Within hybrid DFT (HSE06), Ta on Zr's site next to a vacancy of Zr in monoclinic ZrO2 [P21/c] (remark: the host may rearrange around Ta_Zr–v_Zr(0)) is found to have a net spin moment (charge 0) of 1 μB.
The (Si_Hf–Y_Hf) defect complex in monoclinic HfO₂ [P2₁/c] was studied in hybrid DFT (HSE06), where its net spin moment (charge +2) equals 3 μB, its net spin moment (charge 0) equals 1 μB and its net spin moment (charge -1) equals 0 μB.